DFT results

scalar-relativistic r2SCAN run on neutral Rb atom interacting with a neutral I atom in vacuum, lowest electronic state found, positive if the I end is positive finished: dipole moment with the atoms 0.3 Å apart = -1.93 D, dipole moment with the atoms 0.35 Å apart = -2.86 D, dipole moment with the atoms 0.4 Å apart = -1.90 D, dipole moment with the atoms 0.45 Å apart = 1.04 D, dipole moment with the atoms 0.5 Å apart = -2.20 D, dipole moment with the atoms 0.6 Å apart = -2.19 D
ωB97M-V//ωB97X-D3(BJ) run on GaO + I⁺ + 2e⁻ channel in the electron ionization of gas-phase GaOI (remark: not checked against measurements) finished: thermodynamic threshold (T = 0 K) = 12.69 eV
DFT (r2SCAN) run on ruthenium metal in No. 194, unsupported (101̄0) film with a thickness of 0.7 nm, made, 6 atomic layers, both faces Ru-terminated and cut 0.78 Å above the next layer, with 8.7 F atoms/nm² adsorbed in an ordered layer on the top face, 300 K, current along [1-210], by projection on atomic spheres (remark: magnetic here, unlike the bulk, perhaps spuriously; functionals differ widely on its moments) finished: ballistic conductance projected onto the F adsorbate, normalized to the total = 2.3 %, G_layer/G_total (ballistic, layer 1 from the top) = 18.6 %, G_layer/G_total (ballistic, layer 2 from the top) = 15.2 %, G_layer/G_total (ballistic, layer 3 from the top) = 13.5 %, G_layer/G_total (ballistic, layer 4 from the top) = 14.2 %, G_layer/G_total (ballistic, layer 5 from the top) = 17.6 %
harmonic transition-state theory on rev-vdW-DF2 run on reaction AlH2(Cp)* → AlH2* + (Cp)* on Al-terminated γ-TiAl(110) (remark: this method missed its lab check on barriers) finished: log10 of the backward rate constant in site⁻¹ s⁻¹ at 300 °C and unit coverages = 9.9, log10 of the reaction probability per incident gas molecule at 300 °C = 0.0
r2SCAN + T-matrix and Boltzmann transport run on corundum (aluminum oxide), vacant O lattice site, neutral, 1e20 defects/cm³ (remark: this method missed its lab check; a lower structure may have been missed; this charge state may not be the stable one) finished: mean phonon-defect scattering rate τ⁻¹ at a frequency of 2 THz = 0.25 ns⁻¹, mean phonon-defect scattering rate τ⁻¹ at a frequency of 3 THz = 1.3 ns⁻¹, mean phonon-defect scattering rate τ⁻¹ at a frequency of 4 THz = 4.7 ns⁻¹, mean phonon-defect scattering rate τ⁻¹ at a frequency of 6 THz = 90 ns⁻¹, mean phonon-defect scattering rate τ⁻¹ at a frequency of 8 THz = 80 ns⁻¹, mean phonon-defect scattering rate τ⁻¹ at a frequency of 12 THz = 69 ns⁻¹
r2SCAN+rVV10 run on Ba/W co-doped tetragonal ZrO₂ (P42/nmc) with 6.25% Ba and 6.25% W on the cation sites, stress-free, one quasi-random Zr28Ba2W2O64 cell (remark: the tetragonal cell is distorted, and is tetragonal only on average) finished: V per cation = 34.83 Å3
ωB97M-V/SMD//B3LYP-D4 with no outer waters run on the aqueous conversion of [CaF(OH)(H2O)6] (distorted square antiprismatic, singlet) to [CaF(OH)(H2O)4] (octahedral, singlet), balanced by liquid water (remark: not checked against measurements) finished: ΔG⦵ at 25 °C = -13.3 kJ/mol
DFT (r2SCAN) run on Lu-substituted Al₀.₆₇Sc₀.₃₃N in the rocksalt structure (Lu cation-site fraction 12.5%), stress-free, one quasi-random Al26Sc16Lu6N48 cell (remark: not checked against measurements) finished: unit-cell edge length a = 4.323 Å
r2SCAN+rVV10 run on single S atom on freestanding pristine hexagonal 2L-SiO₂ (remark: r2SCAN+rVV10 missed the one such barrier measured; the atom probably desorbs more easily than it passes) finished: ΔE‡ for passage through the sheet (from the landing site) = 0.58 eV, barrier to pass through the sheet from its deepest site = 0.74 eV
RPBE//rev-vdW-DF2 run on CHCHCHCHCHC/TiN(100) with mixed N/Ti termination (remark: the same calculation in rev-vdW-DF2 missed its lab check) finished: ΔE_form (ref. CH₄(g) and H₂(g)) = 10.38 eV
detailed balance with unit sticking on optB88-vdW//rev-vdW-DF2 run on NbCl₄ on the Si-terminated (101̄2) surface of NbSi₂ (remark: the same calculation in rev-vdW-DF2 missed its lab check on binding energies) finished: log10 k_des (s⁻¹) at 200 °C = -9.6, log10 k_des (s⁻¹) at 300 °C = -4.7, log10 k_des (s⁻¹) at 400 °C = -1.3
PBE0-D3(BJ) run on gas-phase reaction Sb(OMe)3 → SbH(OMe)2 + HCHO (remark: not checked against measurements) finished: heat of reaction at 298 K (ΔH, negative if exothermic) = 145.3 kJ/mol, reaction entropy change at 298 K, 1 bar = 147 J/(mol K)
hybrid DFT (HSE06) run on hydrogen interstitial close to the amorphous HfO₂/amorphous Al₂O₃ interface, 2.3 Å into the amorphous HfO2 from interface 2, bonded to 1 O at charge +1, bonded to 2 Hf at charge -1 (remark: one site in one model; its depth differs with its charge) finished: total spin magnetic moment (q = -1) = 0.00 Bohr magnetons, nearest-neighbor distance of the H atom, to Hf, charge state -1 = 1.907 Å, IAO partial charge on H (charge state -1) = -0.24 e
r2SCAN+rVV10//rev-vdW-DF2 run on adsorbed MoF on silicon-terminated MoSi₂(101̄1) (hexagonal polymorph) (remark: the same calculation in rev-vdW-DF2 missed its lab check) finished: formation energy with Mo(s), HF(g) and H₂(g) as reference states = -1.01 eV
HSE06 + Boltzmann transport with a constant mean free path run on CrB-type NbB in Cmcm, r2SCAN structure, axes c < a < b (remark: the same calculation in r2SCAN missed its lab check) finished: ordinary R_H (B ∥ a, B → 0, 295 K) = -5.57 ×10⁻¹⁰ m³/C, 295 K ordinary Hall coeff. (low field, B along b, − for electrons, + for holes) = -4.09 ×10⁻¹⁰ m³/C, ordinary part of the weak-field Hall coefficient at 295 K for H//c (R_H < 0 if electron-like) = -8.57 ×10⁻¹⁰ m³/C, ordinary R_H at 295 K (low-field limit, directional average, negative if electron-like) = -6.07 ×10⁻¹⁰ m³/C
DFT (r2SCAN) run on SiC in P63mc, (01-12) surface, 4H polytype, 16.5 Å slab, relaxed in the 1×1 cell, a cut that shares one atomic plane's atoms between the two sides, with C outermost on both sides, on one of the slab's two faces, for the Si atom 1.01 Å below the outermost atom (remark: may depend on the slab's thickness) finished: outward displacement relative to the bulk-terminated position, lower of 2 distinct values = -0.15 Å, outward displacement from the bulk site (the higher of its 2 distinct values) = 0.05 Å, lateral displacement from the bulk site (the lower of its 2 distinct values) = 0.05 Å, lateral displacement from the bulk site (the higher of its 2 distinct values) = 0.82 Å, Bader atomic charge (minimum of 2 unique values) = 1.44 e, Bader partial charge Q_B (max. of 2 distinct values) = 2.02 e